| Crystal | Space group | Case | Functional | Remark | Result |
|---|---|---|---|---|---|
| diamond (C) | - | N_i center, charge 0, C2v symmetry, local vibrational mode: the highest of 2, mainly a stretch of C-N | r2SCAN | - | isotopic shift in harmonic frequency on replacing the defect's ¹⁴N with ¹⁵N -28.9 cm⁻¹; change in harmonic vibrational frequency when carbon-13 replaces one carbon-12 atom 1.27 Å from the defect's nitrogen -37.6 cm⁻¹ |
| Al(CH3)2F* → Al(CH3)2* + F* on the Al-terminated Ni2Al3(10-11) surface | - | - | rev-vdW-DF2 | - | aluminum-fluorine distance in the activated complex (bond being broken) 3.42 Å; imaginary frequency of the transition state (magnitude, rigid slab) 86 cm⁻¹; net Bader charge on the adsorbate in the activated complex -0.64 e; ZPE correction to the forward barrier -0.02 eV |
| AlCo | Pm-3m | randomly distributed C interstitials, 6.1 per 100 lattice sites, begun with parallel moments | r2SCAN on PBEsol geometries | not fully relaxed; this functional tends to overestimate metals' moments | density of states at the Fermi level 0.30 states/(eV atom) |
| baddeleyite-type HfO2 | - | nearest-neighbor C_O–Mg_Hf pair, charge 0, spin 1, on the O site with 3 Hf at a mean 2.08 Å, about C1 symmetry, nucleus: C with 1 O at 1.33 Å, 3 Hf at 2.34 to 2.74 Å and 1 Mg at 2.36 Å, part of the defect and with the most spin | r2SCAN on HSE06 geometries | the ground state is unsure | local spin population from Voronoi analysis 1.225 electrons |
| Ga2O3 with an amorphous structure | - | reaction Ga-O + NH3 → Ga-NH2 + H-O of one molecule with one Ga-O bond, at one 1.88 Å bond picked as typical, with the attacked Ga bonded to 4 O, and the leaving O to 3 Ga at angles of 123° and 136° to the bond, with the molecule beside it, before it reacts | r2SCAN+rVV10 | a learned potential made the glass; other bonds change too | Bader charge on the attacked Ga atom 1.92 e; AIM charge on the departing oxygen atom -1.32 e; Bader charge on the N atom of the molecule -1.39 e; QTAIM charge of the transferred H atom 0.49 e |
| polar Pca2₁ phase of HfO2 with 6.25 cat.% Ag and compensating vacancies on 4.69% of O sites | - | stress-free, one quasi-random Hf30Ag2O61 cell, uniform polarization reversal with oxygen crossing the cation planes, through Pbcm | r2SCAN+rVV10 | this method missed its lab check; real films switch at far lower fields | E_c (intrinsic, max. path slope, forward) 24.1 MV/cm; intrinsic coercive field from the maximum slope of the switching path, backward 17.9 MV/cm |
| the reaction Mo(C6H6)2* → Mo(cyclo[CCHCHCHCHCH])(C6H6)* + H* on Si-terminated tetragonal MoSi2(112) precovered with 4.8 I per nm² | - | 1.65 nm² cell | harmonic transition-state theory on optB88-vdW//rev-vdW-DF2 | the same calculation in rev-vdW-DF2 missed its lab check on clean surfaces' barriers; the surface itself rearranges; the layer rearranges into a higher form than its reference, and a lower one may exist; any barrier to entering the layer is left out; only an estimate, as no saddle converged; may be too fast, as any rise to the separated fragments isn't counted | log10 of the reactive sticking probability at 300 °C, assuming no blocking by the layer -4.5 |
| GaAs | - | nearest-neighbor Se_As–Vac_Ga pair, charge -1, spin 1/2, about Cs symmetry, nucleus: Ga with 4 As at 2.43 to 2.48 Å, 2.43 Å from the atom with the most spin, mean of 2 alike | PBEsol on HSE06 geometries | probably depends on the cell's size | local spin population from Voronoi analysis 0.009 electrons |
| amorphous Ga-Zn oxide (Ga:Zn = 1:5) | - | Zn atom (neighbours O at 1.87 and 1.99 Å; nearest metal Zn at 2.98 Å; 3.3 Å from the defect) with the most spin in its sphere at an O vacancy holding one H (charge 0; as H on metal; the missing O was bonded to 2 Ga and 1 Zn; nearest metals Ga at 1.7 Å, Zn at 2.0 Å, Ga at 2.9 Å, Zn at 3.0 Å and Zn at 3.3 Å) | r2SCAN | not checked against measurements; a learned potential made the glass; it may ionize in a larger cell; the isotropic part lacks core polarization; this form is never the stable one in HSE06 | isotropic value of the ⁶⁷Zn hyperfine A tensor 640 MHz; smallest-magnitude principal value of the ⁶⁷Zn hyperfine tensor 632 MHz; ⁶⁷Zn hyperfine coupling A_yy (intermediate-magnitude principal value) 633 MHz; principal ⁶⁷Zn HFCC (largest in magnitude) 657 MHz |
| 4H-SiC | P6_3mc | Rh_i center, 4H polytype, charge +1, spin 1, about C3v symmetry, nucleus: C with 4 Si at 1.88 to 1.90 Å, 5.0 Å from the atom with the most spin, mean of 6 alike | DD-PBE0 on HSE06 geometries | the ground state is unsure | isotropic HFCC for ¹³C 3.45 MHz; axial component b of the carbon-13 hyperfine tensor (A∥ = a + 2b) 0.27 MHz; local spin population from Voronoi analysis 0.005 electrons |
| surface reaction Mo(C6H6)2* → Mo(cyclo[CCHCHCHCHCH])(C6H6)* + H* on Mo(321) precovered to 10.8 × 10¹⁴ NH per cm² | - | 1.67 nm² cell | rev-vdW-DF2 | this method missed its lab check on clean surfaces' barriers | transition-state energy relative to the gas-phase reactant 0.06 eV |
| AlN | - | nearest-neighbor Li_Al–S_N pair, in its lowest form at each charge | r2SCAN | not checked against measurements | relaxation volume ΔV_rel of the -1 charge state, Fermi energy at the valence band edge 12.8 Å^3; ΔV_rel (q = -1, E_F = E_C) 6.1 Å^3; biaxial strain coefficient of the formation energy ((001) plane, tensile strain positive) in charge state -1, Fermi energy at the valence-band maximum -364 meV/%; minimum ∂E_form/∂ε over orientations, uniaxial tension along [100] with lateral relaxation, charge state -1, Fermi level at E_v -137 meV/%; formation energy change per unit tensile strain under [100] uniaxial stress, highest value over orientations, q = -1, E_F at the valence band maximum -126 meV/% |
| In dangling bond (backed by two P and one O) with Ge in place of the In near the interface of Al2O3 on In-terminated InP(001) | - | 0.4 Å into the InP from interface 1, the upper cation-terminated (001) face of InP against Al2O3 | r2SCAN | one site in one model; includes a wider rearrangement of the stack; not checked against measurements | passivation reaction energy (negative if exothermic) exchanging atoms with Ge and tetragonal In (Fermi level at mid-gap of InP) 0.78 eV |
| Ge-doped anatase TiO2 (I41/amd) with 3.12% of the Ti sites substituted (9.1×10²⁰ cm⁻³) | - | periodic array of neutral dopants, at the undoped r2SCAN lattice, no spin-orbit coupling | r2SCAN | the same calculation in HSE06 missed its lab check | calculated bandgap shift upon doping, measured between the host-like band edges 0.038 eV |
| Li/Ti co-doped rocksalt AlN with 8.33% Li and 16.7% Ti on the cation sites | - | stress-free, one quasi-random Al36Ti8Li4N48 cell | r2SCAN+rVV10 | - | effective coordination number of aluminum 5.9; mean bond distance of Al to its bonded neighbours 2.024 Å; effective coordination number of lithium 5.9; mean bond distance of Li to its bonded neighbours 2.128 Å; effective coordination number of titanium 5.6; mean bond distance of Ti to its bonded neighbours 2.033 Å |
| aqueous oxidation of the Ge-H bond of GeH2(GeH3)-H (a cluster model of germanium) by H2O2 with F⁻ | - | 3 further explicit waters, etchant at 1 mol/L, its parts already together, one-step oxidation | B3LYP-D4/C-PCM | this method missed its lab check; B3LYP-D4 and ωB97M-V disagree, so the saddle may be misplaced; ωB97M-V's barriers for Ge and SiGe are far above those from measured etch rates | increase in Gibbs energy at 25 °C across the pair of points setting the barrier in ωB97M-V 123.4 kJ mol⁻¹ |
| a-GaZnO (Ga:Zn = 1:2) | - | Zn atom (bonded to 3 O; to 4 O without the defect; 2.12 Å from the defect) at an O vacancy (charge +2; the missing O was bonded to 1 Ga and 2 Zn; nearest metals Zn at 2.1 Å, Zn at 2.1 Å, Ga at 2.5 Å, Zn at 2.9 Å and Zn at 3.3 Å) | HSE06 on r2SCAN geometries | such values missed their lab check; a learned potential made the glass; includes a lasting rearrangement of the glass | ⁶⁷Zn quadrupole coupling constant (C_Q) 45.2 MHz |
| rutile SnO2 | - | Cd_Sn center, net spin 1 μB at charge -1 and 0 μB at charge -2 | r2SCAN | such barriers missed their lab check, and real ones can be far lower | electron capture barrier E_b (classical, CCD, initial charge state q = -1) 0.05 eV; ΔE_b for e⁻ capture (Marcus), initial charge state -1 0.08 eV; Marcus barrier height for hole trapping at the defect with charge -2 0.04 eV |
| bare amorphous Al2O3 | - | intact adsorbed ZrCl4, coverage 0.90 per nm² | r2SCAN on r2SCAN+rVV10 geometries | one small patch, and a learned potential made the glass; at best metastable, as a reacted form is lower | change in the vacuum energy level from the adsorbate-free to the adsorbate-covered surface 0.52 eV |
| reaction of Rh(CH3O)F5 with CH3OH to form Rh(CH3O)2F4 and HF in the gas phase | - | - | PBE0-D3(BJ)//ωB97X-D3(BJ) | the same calculation in ωB97M-V missed its lab check on activation energies; spin-contaminated; a ground state's spin is unsure | enthalpy change from separated reactants to the quartet-path TS at 298 K -3.6 kJ mol⁻¹ |
| Mo(110)/w-Al0.67Sc0.33N(0001)/Mo(110) capacitor in short circuit | - | 8 cation planes thick, ordered alloy with zigzag chains of the rarer cation, bcc Mo strained to fit the film, single domain, with 1/3 O added for each outermost cation at its top interface, polarized toward the top interface, planes counted from the interface that the polarization points away from | r2SCAN+rVV10 | not checked against measurements; an interface reacted | average atoms-in-molecules (AIM) charge per cation in cation layer 7 2.23 e; average atoms-in-molecules (AIM) charge per cation in cation layer 8 2.06 e |
| V_O near the a-Al2O3/bixbyite-In2O3(001) interface | - | 1.1 Å into the amorphous Al2O3 from interface 2, at a site bonded to 3 Al + 1 In | TASK | one site in one model; a nearby site is lower; a lower state of another sort isn't counted; not converged with the cell's size; a charge may be bound only by the small cell; a lower structure may be missing; the same calculation in HSE06 missed its lab check | effective electron correlation energy, U_eff, of the defect in charge state +1 -0.86 eV |
| thermal ALD of ruthenium on Ru(0001) from Ru(N,N'-dimethylacetamidinate)2(CO)2 with O2 then H2 as co-reactants | - | doses: 10 Pa for 2 s then 100 Pa for 10 s then 100 Pa for 10 s, with 5 s purges, Me-amd: N,N'-dimethylacetamidinate | a mean-field microkinetic model on optB88-vdW//rev-vdW-DF2 (worse than guessing on published processes) | this model missed its lab check; the precursor already loosens a ligand as it lands; the model has no sink for the precursor's carbon, so any that stays limits growth; self-limited growth | net growth per cycle (GPC) of Ru at 200 °C 0.62 atoms/nm² |
| hydroxylated wurtzite ZnO(10-10) (OH_t 3.0 nm⁻², OH_br 3.0 nm⁻², H2O 3.0 nm⁻²) | - | C atom (in C2H3O2; bonded to 2 O and C) of reacted acetic acid (split into C2H3O2 (on Zn) and H (on O)), coverage 0.75 per nm² | r2SCAN ΔSCF on r2SCAN+rVV10 geometries | not checked against measurements; other products may be lower | initial-state contribution to the C 1s core-level shift relative to C bonded to 2 O and C in gas-phase AcOH -0.15 eV |
| unsupported w-AlN(0001) film (P6_3mc, 7 cation layers) | - | 2×2 cell, with 3 × (OH⁻ added on the positive face and H⁺ added on the negative face), doped with 1 La for Al per 33 Å² cell, dopants in the outermost cation layer at the polarization's negative face | LDA on r2SCAN+rVV10 geometries | not checked against measurements; includes a lasting rearrangement of the host | solution energy (taking up rock-salt LaN and giving off wurtzite AlN) 1.407 eV per La |
| 3C-SiC:S (F-43m, [S] = 1.5×10²¹ cm⁻³, 3.12% of C sites) | - | periodic array of neutral dopants, at the undoped r2SCAN lattice, no spin-orbit coupling | TASK on r2SCAN geometries | not checked against measurements | E_F relative to the CB edge (undoped host, rigid bands, equal number of added electrons) 1.031 eV; N(E_F) of the undoped host with rigid bands filled to the same electron concentration 5.2e+21 per eV per cm³ |
| amorphous In-Ga-Zn oxide (In:Ga:Zn = 10:1:1) | - | O atom (neighbours In at 2.02 Å (which has 5 O), In at 2.08 Å (5 O), In at 2.12 Å (6 O)), defect-free, quenched sample 7, 1 eV broadening, energy scale calibrated to ZnO's measured peak | r2SCAN with a full core hole | not checked against measurements; a learned potential made the glass | O K-edge XAS peak cross-section (1st of 3 peaks) 0.79 Mb; X-ray absorption cross-section σ at the 2nd of 3 O K-edge peaks 0.93 Mb; O K-edge XANES peak cross-section (peak 3 of 3) 0.71 Mb |
| W | Im-3m | Sb randomly substituted for W, 12.0 per 100 lattice sites, atoms at rest, averaged over directions | PBEsol + Kubo-Greenwood | spin-orbit coupling, which is left out, would probably raise it | residual resistivity ρ_0 113 uOhm cm; residual resistivity per unit defect concentration 9.4 μΩ cm per % of sites |
| Re | P6_3/mmc | tin diffusion via vacancies, on Re's site, paired with a vacancy of Re | r2SCAN | - | Bader charge on Sn at the saddle point 0.33 e; m_Sn at the TS 0 Bohr magnetons; transition-state relaxation volume 1.6 Å^3; shortest Sn-Re interatomic distance at the saddle point 2.77 Å |
| polar Pca2₁ phase of Hf0.75Zr0.25O2 with 3.12 cat.% Mg and compensating vacancies on 1.56% of O sites | - | stress-free, one quasi-random Hf23Zr8MgO63 cell, uniform polarization reversal through the tetragonal structure | r2SCAN | not checked against measurements | polarization reversal barrier 57.5 meV per formula unit; energy of the polarization-reversed state with respect to the starting state, for a fixed dopant arrangement 9.2 meV per formula unit; half of the polarisation reversal 2P_s along the c-axis 48.5 μC/cm2 |
| dimer-reconstructed Si(100)-(2×1) surface with each dimer atom capped by one H | - | etch step I(g) → I (on its neighbour Si), with the surface's Si-Si (the named bond) parted, and Si-H formed (the first reaction of I• near the Si-Si dimer bond of (*Si)2(*SiH)SiI), 1.18 nm² cell | HSE06-D3(BJ)//r2SCAN+rVV10 | this method missed its lab check on barriers; a barrierless path may exist; another bond may react more easily; semilocal DFT tends to lower or remove radicals' barriers; the etchant has already bound at the start; the saddle may be that of another motion | E_TS − E_IS 0.06 eV; largest cumulative energy rise between any state and a later one on the reaction pathway 0.06 eV |
| ordered Mg0.5Zn0.5Se | P-4m2 | Ba_Zn center, an ordered alloy | DD-RSH-CAM | a lower state may be missing | E(+2/0) - E_VBM 0.45 eV; E_CBM - E(+2/0) 3.31 eV |